DFT results

With strained cells' stresses (r²SCAN+rVV10), we obtain for Mg₂CdSeS₂ (Cmc2₁, orthorhombic) a longitudinal modulus, as AMSET was given it of 82 GPa. With r²SCAN, we obtain for the (110) surface of Rh4Pd5 (I4/mmm) a work function of 5.06 eV. Calculations on cubic MgSiO₃ perovskite with r²SCAN yield a magnetic moment of 0.00 μB per atom. With r²SCAN, we obtain for the Pd₂InAs(111) surface (P2₁/c, monoclinic) a surface energy of 1.01 J/m².